Simulation summary

Compound  Case  Method  Remark  Highest Γ-point phonon frequency [1/cm]
L10 NiFe  +1% (001) biaxial strain  AM05  without LO-TO splitting  307